formula; space group; functional; remark; result
InTi2C; R-3m; PET-OMat-S (machine-learned potential); -; volume 15 Å³/atom
MoTlO4; Cmmm; BEEF-vdW; -; computed band gap 0.0 eV
delafossite copper indium oxide; -; PBEsol+D3; doubtful: the gap is so narrow that the bands may be inverted; hole mass (harmonic mean over directions) 3.275 m_e
CoPtGeSi3; R3m; MACE-MPA-0 (machine-learned potential); -; "elastic constant C44 44.01 GPa; Poisson's ratio (Hill average) 0.377; longitudinal speed of sound in a polycrystal 5.309 km/s; transverse speed of sound in a polycrystal 2.356 km/s; elastic Debye temperature 319.8 K"